r²SCAN predicts that La6Sn2CO (Fm-3m) has an unscreened plasma energy of the conduction electrons of 3.40 eV, a first (lowest) plasmon energy of 8.93 eV, a solar absorptance of an opaque sample of 51 %, a visible transmittance T_vis at a film thickness of 10 nm of 29 % and an average interband contribution to Im(ε) in the 800–2500 nm range of 18.

r²SCAN predicts that CrFe2AlC (P4/mmm, No. 123) has an unscreened plasma energy of the conduction electrons of 2.72 eV, a first (lowest) plasmon energy of 17.59 eV, a solar absorptance of an opaque sample of 50 %, a visible transmittance T_vis at a film thickness of 10 nm of 32 % and an average interband contribution to Im(ε) in the 800–2500 nm range of 29.

r²SCAN predicts that SrCuIn5 (P4/mmm) has an unscreened plasma energy of the conduction electrons of 6.13 eV, a lowest principal unscreened plasma frequency of 5.56 eV, a first (lowest) plasmon energy of 11.38 eV, a −ε1/ε2 at 633 nm of 1.1, a solar absorptance of an opaque sample of 23 % and a visible transmittance T_vis at a film thickness of 10 nm of 21 %.

r²SCAN predicts that Zr5In4Al (P4/mmm, No. 123) has an unscreened plasma energy of the conduction electrons of 4.48 eV, a lowest principal unscreened plasma frequency of 2.51 eV, a first (lowest) plasmon energy of 14.54 eV, a solar absorptance of an opaque sample of 47 %, a visible transmittance T_vis at a film thickness of 10 nm of 29 % and a width of the hyperbolic frequency range of 0.00 eV.

r²SCAN predicts that CaSi2 (P63mc, No. 186) has an unscreened plasma energy of the conduction electrons of 2.27 eV, a lowest principal unscreened plasma frequency of 2.17 eV, a first (lowest) plasmon energy of 0.58 eV, an onset of interband transitions of 0.98 eV, a spectral width of the transmission window above the plasmon of 0.40 eV and a solar absorptance of an opaque sample of 61 %.

r²SCAN gives Co2Al2Ge (P-3m1, No. 164) an unscreened plasma energy of the conduction electrons of 4.83 eV, a lowest principal unscreened plasma frequency of 3.79 eV, a first (lowest) plasmon energy of 18.89 eV, a solar absorptance of an opaque sample of 50 %, a visible transmittance T_vis at a film thickness of 10 nm of 38 % and a width of the hyperbolic frequency range of 0.00 eV.

r²SCAN predicts that SrNi6Al12 (R-3m, No. 166) has an unscreened plasma energy of the conduction electrons of 2.65 eV, a lowest principal unscreened plasma frequency of 2.42 eV, a first (lowest) plasmon energy of 16.06 eV, a −ε1/ε2 at 633 nm of 0.05, a solar absorptance of an opaque sample of 39 % and a visible transmittance T_vis at a film thickness of 10 nm of 18 %.

r²SCAN gives Ti2Ni2Rh (P4/mbm, No. 127) an unscreened plasma energy of the conduction electrons of 3.50 eV, a lowest principal unscreened plasma frequency of 3.32 eV, a first (lowest) plasmon energy of 10.76 eV, a solar absorptance of an opaque sample of 40 %, a visible transmittance T_vis at a film thickness of 10 nm of 17 % and a width of the hyperbolic frequency range of 0.00 eV.

r²SCAN gives SrRuIn4 (Pmma, No. 51) an unscreened plasma energy of the conduction electrons of 3.51 eV, a lowest principal unscreened plasma frequency of 2.57 eV, a first (lowest) plasmon energy of 12.02 eV, a solar absorptance of an opaque sample of 45 %, a visible transmittance T_vis at a film thickness of 10 nm of 20 % and a width of the hyperbolic frequency range of 0.00 eV.

r²SCAN gives La2Pt3CuZn4 (P-4m2) an unscreened plasma energy of the conduction electrons of 4.47 eV, a lowest principal unscreened plasma frequency of 3.73 eV, a first (lowest) plasmon energy of 11.82 eV, a −ε1/ε2 at 633 nm of 0.71, a solar absorptance of an opaque sample of 36 % and a visible transmittance T_vis at a film thickness of 10 nm of 37 %.

r²SCAN predicts that LaMg4In15 (P4/mmm) has an unscreened plasma energy of the conduction electrons of 6.00 eV, a lowest principal unscreened plasma frequency of 4.91 eV, a first (lowest) plasmon energy of 11.48 eV, a −ε1/ε2 at 633 nm of 2.0, a solar absorptance of an opaque sample of 14 % and a visible transmittance T_vis at a film thickness of 10 nm of 16 %.

r2SCAN+rVV10 predicts that ZnInBi (F-43m, No. 216) has an unscreened plasma energy of the conduction electrons of 2.77 eV, a first (lowest) plasmon energy of 11.70 eV, a −ε1/ε2 at 633 nm of 0.64, a solar absorptance of an opaque sample of 21 %, a visible transmittance T_vis at a film thickness of 10 nm of 19 % and an average interband contribution to Im(ε) in the 800–2500 nm range of 117.